First-principles data

Calculations on a Ga atom (bonded to 5 O; 3.74 Å from the defect) at interstitial H (charge +1; as a hydroxyl; nearest metals Ga at 2.4 Å, Ga at 2.5 Å, Ga at 2.7 Å, Ga at 2.7 Å and In at 3.5 Å) in amorphous In-Ga-O with In:Ga = 1:5 with LAK on r²SCAN geometries (remark: such values missed their lab check; a learned potential made the glass; includes a lasting rearrangement of the glass) yield a ⁷¹Ga QCC (C_Q) of -23.2 MHz.

With ωB97X-D3(BJ), we obtain for gaseous Rh(NH3)⁻ (triplet, in loosely held pieces, anion of: amminerhodium) a ZPVE of 0.955 eV, a harmonic wavenumber of the lowest-frequency vibration of 70 cm-1 and a highest harmonic vibrational frequency of 3554 cm-1.

Calculations on the reaction Ge-O + NH3 → Ge-NH2 + H-O of one molecule with one Ge-O bond in amorphous GeO2 (at one 1.77 Å bond picked for a low transition state, with the attacked Ge bonded to 4 O, and the leaving O to 2 Ge at an angle of 114° to the bond) with rev-vdW-DF2 on r²SCAN+rVV10 geometries (remark: barely checked against measurements; a learned potential made the glass; probably about 0.2 eV too low, to judge by coupled cluster on molecules) yield an energy of the activated complex relative to the free gas and the bare glass of -0.13 eV and an energy barrier relative to the most stable pre-reaction complex at the bond of 0.51 eV.

With PBEsol ΔSCF on r²SCAN+rVV10 geometries, we obtain for an F atom (in F5Mo; bonded to Mo; F-Mo 1.85 Å; one of 2 alike) of reacted MoF6 (split into F5Mo (on O and W) and F (on W)) on W(110), with half a layer of O in threefold hollows (2×1) (coverage 0.88 per nm²) (remark: not checked against measurements; other products may be lower) a F 1s binding energy shift relative to F bonded to Mo in gas-phase MoF6 (work function of the adsorbate-free surface added) of -4.10 eV.

Calculations on (101) cleavage of O2Sn (P42/mnm) (rutile-type, interlayer spacing 1.03 Å at the cleavage plane, O as the top layer of each surface) with DFT (r2SCAN) (remark: not checked against measurements) yield a relaxed work of separation W_sep in the 1×1 surface cell (both surfaces combined) of 3.46 J/m^2, an unrelaxed work of separation (both surfaces combined) of 4.22 J/m^2, an ideal cleavage strength (rigid separation) of 35.6 GPa, an opening displacement at peak traction of 0.45 angstrom and an unrelaxed cleavage energy per broken bond of 1.80 eV.

With HSE06 ΔSCF on r²SCAN+rVV10 geometries, we obtain for a C atom (in C4H10AlO; bonded to 3 H and C; 2.6 Å above the adsorbate-free surface's top heavy atom) of reacted AlMe2(OiPr) (split into C4H10AlO (on Ga and O) and CH3 (on Ga)) on bare (010) β-Ga2O3 (areal coverage of 0.73 per square nanometer) (remark: not checked against measurements; the surface is metastable, as it has a lower form; other products may be lower) a C 1s binding energy shift relative to C bonded to 3 H and C in gas-phase AlMe2(OiPr) of 0.03 eV.

With r²SCAN+rVV10, we obtain for the band of the skeletal bend at N bonded to two C and Hf (mixed with the skeletal bend at Hf bonded to five N; 3 modes per cell) at the reacting site after the step N-H* + Hf(NEtMe)4 → N-Hf(NEtMe)3* + HNEtMe on NH2/H-terminated Si(100)-(2×1) (one of each per dimer, all NH2 on the same side of the dimer row) (simulation cell of 1.2 nm²) (remark: the product may have lower forms) a position of the band's lowest-lying mode in the harmonic approximation of 413 cm-1, a harmonic wavenumber of the highest mode in the band of 438 cm-1, a harmonic infrared absorption frequency for surface-normal polarisation of 432 cm-1 and a harmonic wavenumber for an electric field parallel to the surface of 426 cm-1.

Calculations on As on Ga's site near the interface of HfO2 on GaAs(110) (4.9 Å into the GaAs from interface 2, the lower (110) face of GaAs against HfO2, at a site bonded to 4 As, Fermi level at the VBM of GaAs, against grey As and α-Ga) with HISS (remark: one site in one model; a hybrid's energy for a metal is a doubtful reference; not checked against measurements) yield an E_form(q = +2) of 1.41 eV, an E_form(q = +1) of 1.85 eV, an E_form(q = 0) of 2.69 eV, an E_form(q = -1) of 4.48 eV and an E_form(q = -2) of 5.61 eV.

Calculations on iridium incorporated substitutionally at one lattice site 4.0 Å into ferromagnetic nickel from its (111) surface with rev-vdW-DF2 (remark: this method missed its lab check on pure metals) yield an E_f(Ir_Ni) vs. solid Ir and FM bulk Ni of 0.15 eV.

With HSE06 ΔSCF on r²SCAN geometries, we obtain for the calcium-vacancy pair (Ca_Ga–V_N) in wurtzite GaN (charge +2, atom: Ca with 3 N at 2.22 to 2.26 Å, part of the defect) (remark: such values missed their lab check, which had only other elements) a Ca 2p BE shift referenced to the calcium-on-gallium defect with charge -1 of 2.58 eV.

Calculations on a C atom (in C4H9S; bonded to 2 H and 2 C; 2.7 Å above the adsorbate-free surface's top heavy atom) of reacted BuSH (split into C4H9S (on Zr) and H (on O)) on bare monoclinic ZrO2(-111) (coverage 0.75 per nm²) with r²SCAN+rVV10 (remark: other products may be lower) yield a minimum bond distance r_min(C–H) of 1.09 angstrom, a longest C–H bond of 1.10 angstrom and a bonded C–C distance of 1.52 angstrom.

Calculations on the carbon-phosphorus pair (C_N–P_Si) in sinoite (N2OSi2) (charge +1, spin 1/2, about C1 symmetry, nucleus: Si with 1 O at 1.69 Å and 3 N at 1.71 Å, 4.29 Å from the atom with the most spin) with hybrid DFT (HSE06) (remark: the isotropic part lacks core polarization) yield a ²⁹Si Fermi contact term of -4.03 MHz and an axial spin-dipolar term b of the ²⁹Si A-tensor (A∥ = a_iso + 2b) of -0.75 MHz.

Calculations on the reaction Al* + 3 F* + 2 NH3(g) → Al vacancy + AlF3(NH3)2(g) at a top Al atom (originally bonded to 6 F) on 6-fold site of α-AlF3(01-12) (cell area 1.92 nm²) with RPBE//r²SCAN+rVV10 (remark: not checked against measurements) yield an overall reaction energy, normalized per atom removed of 1.21 eV.

With ωB97M-V//ωB97X-D3(BJ), we obtain for the gas-phase dissociation La(OH)(OiPr)2⁺ → La(OH)(OiPr)⁺ + OiPr (remark: not checked against measurements) a fragmentation energy at 0 K of 1.35 eV.

Calculations on N_O defect near the interface between amorphous SiO2 and the amorphous InGaZnO4 beneath it (3.0 Å from interface 1 in a-InGaZnO4, coordinated by 1 Ga, 1 In and 2 Zn) with hybrid DFT (HSE06) (remark: one site in one model; one charge is only metastable; the glass itself may hold the carrier; includes a wider rearrangement of the stack; not converged with the cell's size; an unsure charge correction; its depth differs with its charge; this method missed its lab check) yield a trap energy ET − EV for the +4/+3 transition, with respect to the a-InGaZnO4 valence band of 2.63 eV, a conduction band minimum of amorphous InGaZnO4 minus the (+4/+3) charge transition level of -0.01 eV, a trap energy ET − EV for the +4/+3 transition, with respect to the a-SiO2 valence band of 3.00 eV and a conduction band minimum of amorphous SiO2 minus the (+4/+3) charge transition level of 4.47 eV.

Calculations on the reaction H(surface) + 1/2 Br2(g) → Br(surface) + 1/2 H2(g) on Br-substituted H/4H-SiC(0001) (one H atop each outermost Si, 12.2 H per nm² replaced) (cell area 0.98 nm²) with rev-vdW-DF2//r²SCAN+rVV10 (remark: r2SCAN+rVV10 missed its lab check on metals; a rebuilt layer, which a real surface needn't reach; on the hexagonally stacked one of this polytype's two terraces) yield a mean differential reaction energy over the range from zero to this coverage of -0.31 eV.